When a Ge dangling bond bonded to two Si atoms and one Ge atom near the interface between SiO2 and fully relaxed Si0.5Ge0.5(001) (0.5 Å deep in Si0.5Ge0.5, measured from interface 2) is calculated with HSE06 hybrid DFT (remark: one site in one model; shallow levels aren't counted), the energetically favoured charge state with EF at the top of the Si0.5Ge0.5 valence band is 0.00 e and the lowest-energy charge state with the Fermi level at the Si0.5Ge0.5 CBM is -1 e.